| formula | space group | theory | result |
|---|---|---|---|
| monoclinic Fe2SbAs3 | Pm, monoclinic | DFT-r2SCAN | states at the Fermi level per eV per atom of its element (Fe 3d) 0.40; states at the Fermi level per eV per atom of its element (Sb 5s) 0.009; states at the Fermi level per eV per atom of its element (Sb 5p) 0.098; states at the Fermi level per eV per atom of its element (As 4s) 0.008; states at the Fermi level per eV per atom of its element (As 4p) 0.093 |
| rhombohedral Co9Ta2Zr | R-3m, rhombohedral | DFT-r2SCAN | states at the Fermi level per eV per atom of its element (Zr 4d) 0.74; states at the Fermi level per eV per atom of its element (Ta 5d) 1.03; states at the Fermi level per eV per atom of its element (Co 3d) 1.10 |
| tetragonal CuZrGeSb | P4/nmm, tetragonal | DFT-r2SCAN | states at the Fermi level per eV per atom of its element (Zr 4d) 0.27; states at the Fermi level per eV per atom of its element (Cu 3d) 0.028; states at the Fermi level per eV per atom of its element (Ge 4s) 0.022; states at the Fermi level per eV per atom of its element (Ge 4p) 0.14; states at the Fermi level per eV per atom of its element (Sb 5s) 0.002; states at the Fermi level per eV per atom of its element (Sb 5p) 0.090 |
| Y4Ni6Al23 | C2/m | DFT-r2SCAN | states at the Fermi level per eV per atom of its element (Y 4d) 0.42; states at the Fermi level per eV per atom of its element (Ni 3d) 0.19; states at the Fermi level per eV per atom of its element (Al 3p) 0.17 |
| LaY4Al2 | R-3m | DFT-r2SCAN | states at the Fermi level per eV per atom of its element (La 5d) 1.02; states at the Fermi level per eV per atom of its element (La 4f) 0.069; states at the Fermi level per eV per atom of its element (Y 4d) 0.84; states at the Fermi level per eV per atom of its element (Al 3p) 0.28 |
| tetragonal SnRu2Mg2Ge | P4mm, tetragonal | DFT-r2SCAN | states at the Fermi level per eV per atom of its element (Ru 4d) 0.76; states at the Fermi level per eV per atom of its element (Sn 5s) 0.005; states at the Fermi level per eV per atom of its element (Sn 5p) 0.19; states at the Fermi level per eV per atom of its element (Ge 4s) 0.026; states at the Fermi level per eV per atom of its element (Ge 4p) 0.20 |
| Ruddlesden-Popper Ru3Sr4O10 | I4/mmm, tetragonal | DFT-r2SCAN | states at the Fermi level per eV per atom of its element (Sr 4d) 0.022; states at the Fermi level per eV per atom of its element (Ru 4d) 0.66; states at the Fermi level per eV per atom of its element (O 2p) 0.080 |
| orthorhombic Al2CuRu | Cmme, orthorhombic | DFT-r2SCAN | states at the Fermi level per eV per atom of its element (Ru 4d) 1.15; states at the Fermi level per eV per atom of its element (Cu 3d) 0.098; states at the Fermi level per eV per atom of its element (Al 3p) 0.22 |
| monoclinic BiLa4Te2S | P2/m, monoclinic | r2SCAN+rVV10 | states at the Fermi level per eV per atom of its element (S 3p) 0.034 |
| Ni2InO4 | Fd-3m | r2SCAN+U | states at the Fermi level per eV per atom of its element (Ni 3d) 0.41; states at the Fermi level per eV per atom of its element (In 5s) 0.004; states at the Fermi level per eV per atom of its element (In 5p) 0.009; states at the Fermi level per eV per atom of its element (O 2p) 0.50 |
| trigonal ZrInTe2 | P-3m1, trigonal | r2SCAN+rVV10 | states at the Fermi level per eV per atom of its element (In 5s) 0.044; states at the Fermi level per eV per atom of its element (In 5p) 0.29; states at the Fermi level per eV per atom of its element (Zr 4d) 1.01; states at the Fermi level per eV per atom of its element (Te 5s) 0.011; states at the Fermi level per eV per atom of its element (Te 5p) 0.087 |
| monoclinic IrCaGe | P21/c, monoclinic | DFT-r2SCAN | states at the Fermi level per eV per atom of its element (Ca 3d) 0.18; states at the Fermi level per eV per atom of its element (Ir 5d) 0.35; states at the Fermi level per eV per atom of its element (Ge 4s) 0.024; states at the Fermi level per eV per atom of its element (Ge 4p) 0.24 |
| monoclinic PaCuKS4 | P21/m, monoclinic | DFT-r2SCAN | states at the Fermi level per eV per atom of its element (Cu 3d) 0.10; states at the Fermi level per eV per atom of its element (Pa 6d) 0.025; states at the Fermi level per eV per atom of its element (Pa 5f) 0.22; states at the Fermi level per eV per atom of its element (S 3p) 0.097 |
| Nb6VW | Amm2 | DFT-r2SCAN | states at the Fermi level per eV per atom of its element (Nb 4d) 0.83; states at the Fermi level per eV per atom of its element (V 3d) 0.98; states at the Fermi level per eV per atom of its element (W 5d) 0.62 |
| monoclinic PdFeLaSb2 | P21/m, monoclinic | DFT-r2SCAN | states at the Fermi level per eV per atom of its element (La 5d) 0.35; states at the Fermi level per eV per atom of its element (La 4f) 0.11; states at the Fermi level per eV per atom of its element (Fe 3d) 0.59; states at the Fermi level per eV per atom of its element (Pd 4d) 0.20; states at the Fermi level per eV per atom of its element (Sb 5s) 0.022; states at the Fermi level per eV per atom of its element (Sb 5p) 0.26 |
| hexagonal BiAgCa | P-62m, hexagonal | r2SCAN+rVV10 | states at the Fermi level per eV per atom of its element (Ca 3d) 0.003; states at the Fermi level per eV per atom of its element (Ag 4d) 0.001; states at the Fermi level per eV per atom of its element (Bi 6s) 0.001; states at the Fermi level per eV per atom of its element (Bi 6p) 0.009 |
| hexagonal Sc4C2AsS | P-6m2, hexagonal | DFT-r2SCAN | states at the Fermi level per eV per atom of its element (Sc 3d) 0.091; states at the Fermi level per eV per atom of its element (C 2p) 0.024; states at the Fermi level per eV per atom of its element (As 4s) 0.007; states at the Fermi level per eV per atom of its element (As 4p) 0.49; states at the Fermi level per eV per atom of its element (S 3p) 0.002 |
| orthorhombic Zn10MgSr | Pmmm, orthorhombic | DFT-r2SCAN | states at the Fermi level per eV per atom of its element (Sr 4d) 0.80; states at the Fermi level per eV per atom of its element (Zn 3d) 0.007 |
| YCu4In | F-43m | DFT-r2SCAN | states at the Fermi level per eV per atom of its element (Y 4d) 0.059; states at the Fermi level per eV per atom of its element (Cu 3d) 0.010; states at the Fermi level per eV per atom of its element (In 5s) 0.00; states at the Fermi level per eV per atom of its element (In 5p) 0.080 |
| tetragonal Zn4Ag2Ba | I4/mmm, tetragonal | DFT-r2SCAN | states at the Fermi level per eV per atom of its element (Ba 5d) 0.60; states at the Fermi level per eV per atom of its element (Ag 4d) 0.033; states at the Fermi level per eV per atom of its element (Zn 3d) 0.004 |
| monoclinic Pd4TiHf | C2/m, monoclinic | DFT-r2SCAN | states at the Fermi level per eV per atom of its element (Hf 5d) 0.68; states at the Fermi level per eV per atom of its element (Ti 3d) 0.96; states at the Fermi level per eV per atom of its element (Pd 4d) 0.13 |
| orthorhombic zirconium digermanide | Fddd, orthorhombic | DFT-r2SCAN | states at the Fermi level per eV per atom of its element (Zr 4d) 0.57; states at the Fermi level per eV per atom of its element (Ge 4s) 0.019; states at the Fermi level per eV per atom of its element (Ge 4p) 0.17 |
| triclinic Cr9P8O32 | P-1, triclinic | r2SCAN+U | states at the Fermi level per eV per atom of its element (Cr 3d) 1.04; states at the Fermi level per eV per atom of its element (P 3p) 0.008; states at the Fermi level per eV per atom of its element (O 2p) 0.055 |
| orthorhombic Ga6Mg6Ca | Immm, orthorhombic | DFT-r2SCAN | states at the Fermi level per eV per atom of its element (Ca 3d) 0.31; states at the Fermi level per eV per atom of its element (Ga 4s) 0.091; states at the Fermi level per eV per atom of its element (Ga 4p) 0.30 |